DFT results

| Formula | Symmetry | Case | Theory | Remark | Result | expt. |
|---|---|---|---|---|---|---|
| TlGa3Al2As6 | P3m1 | on the lattice of TlGa3Al2P6 | vdW-DF-cx | doubtful: the gap is so narrow that the bands may be crossed or inverted | calculated direct gap Eg,dir 0.108 eV | - |
| Si3C | Imm2 | -1.5% biaxial strain in the (001) plane | HSE06 | - | atomic volume 15 Å³/atom | - |
| tetragonal RuAl | I41/amd | cell parameters taken from RuPt | MGGAC | - | DOS near EF (about ±0.2 eV) 1.082 states/eV per atom; Fermi velocity averaged over the Fermi surface 2.815 10⁵ m/s | - |
| monoclinic Na2ScSbTe4 | P2/m | - | HSE06 | - | calculated VBM–CBM gap 1.4 eV | - |
| rhombohedral Ba2AgP | R-3m | - | HSE06 | without LO-TO splitting | highest phonon wavenumber at q = 0 (without LO–TO splitting) 200 cm⁻¹ | - |
| monoclinic ordered TaAl0.75Ga0.25B | Cm | - | r²SCAN | - | mass per unit volume 10.21 g/cm3; average nearest-neighbor distance 2.223 angstrom; a 6.660 angstrom; unit-cell edge length b 6.175 angstrom; c 7.448 angstrom; angle β between the conventional lattice vectors a and c 102.9 deg | - |
| Pd2Cu3In | P-62m | - | r²SCAN | - | bulk resistivity at room temperature 6 μΩ-cm | - |
| hexagonal KGeAs | P63mc | - | PBEsol | without LO-TO splitting | highest phonon wavenumber at q = 0 (without LO–TO splitting) 262 cm⁻¹ | - |
| hexagonal KYO2 | P63/mmc | - | r²SCAN | without LO-TO splitting | highest phonon wavenumber at q = 0 (without LO–TO splitting) 520 cm⁻¹ | - |
| monoclinic ScWN3 | Pm | cell parameters taken from YWN3 | LAK | - | calculated VBM–CBM gap 1.0 eV | - |
| tetragonal Ta2NbW3 | P4/mmm | - | HSE06 | - | atomic volume 17 Å³/atom | - |
| Sr2AuAg | P4/mmm | - | PBEsol | - | elastic constant C13 27.44 GPa; elastic constant C33 60.68 GPa; elastic constant C44 20.48 GPa; ħω_p (directional average) 5.486 eV; intraband plasma frequency ωp (E ∥ ab) 5.406 eV; ωp ∥ c 5.642 eV | - |
| magnesite (MgCO3) | R-3c | at a pressure of 5 GPa | HSE06+BSE | - | EB of the lowest-lying direct exciton 3.317 eV; photon energy of the first optically allowed exciton resonance 5.768 eV; index of refraction at 589 nm (excitons included) 1.713 | MgCO3 (calcite type, R-3c) at ambient pressure: refractive index 1.634 (geometric mean of ordinary (twice) and extraordinary indices) |
| SrCaAl2Si2O8F2 | C2 | -1.5% biaxial strain in the (010) plane | r²SCAN | - | calculated direct gap Eg,dir 6.219 eV | - |
| cubic Sr6AlFeO2 | Fm-3m | -0.5% strain applied along the [111] axis | optB88-vdW+U | - | calculated VBM–CBM gap 0.0 eV | - |
| hexagonal LiBa2AgAs2 | P-6m2 | - | r²SCAN | - | formation energy from the elements -1.1 eV per atom | - |
| monoclinic Sn2PbGeSe2Te2 | Pm | - | TM | doubtful | electron effective mass 0.28 m₀ | - |
| rhombohedral ordered Cd0.2Hg0.6Zn0.2S | R3m | at a pressure of 1.5 GPa | PBEsol | without LO-TO splitting | highest phonon wavenumber at q = 0 (without LO–TO splitting) 328 cm⁻¹ | - |
| orthorhombic YGa | Cmcm | - | r²SCAN | - | lowest q = 0 optical phonon frequency ν_opt (minus sign if imaginary) 101.1 cm⁻¹ | - |
| rhombohedral Li3WO3F3 | R3 | - | PBEsol | - | hole eff. mass (directional harmonic avg.) 3.530 m₀; G_VRH 34.66 GPa; VRH Young's modulus 88.04 GPa; elastic constant C11 118.8 GPa; elastic constant C12 40.91 GPa; elastic constant C13 32.16 GPa | - |
| tetragonal ordered W2.5Mo0.5Si | P-4m2 | - | HSE12s+SOC | - | DOS near EF (about ±0.2 eV) 0.350 states/eV per atom | - |
| tetragonal Na2CsNbO4 | I-42m | biaxially strained by -2% in the (001) plane | PBEsol | without LO-TO splitting | highest phonon wavenumber at q = 0 (without LO–TO splitting) 807 cm⁻¹ | - |
| tetragonal TiHfAu | P4/nmm | - | r²SCAN | - | e-ph resistivity at 300 K (I ∥ ab) 63.35 μΩ-cm; phonon-limited electrical resistivity ρc at 300 K 140.5 μΩ-cm; λe-ph 0.976; mean free path le of conduction electrons at 300 K 2.022 nm | - |
| rhombohedral ordered Si2.5Ge1.5C | R3m | at a pressure of 4 GPa | r2SCAN+SOC | - | atomic volume 16 Å³/atom | - |